| formula | space group | functional | total magnetic moment per atom [μB/atom] |
|---|---|---|---|
| Cu5PdTi2 | I4/mmm | r2SCAN | 0.35 |
| Co3Si | Pm-3m | LDA | 0.17 |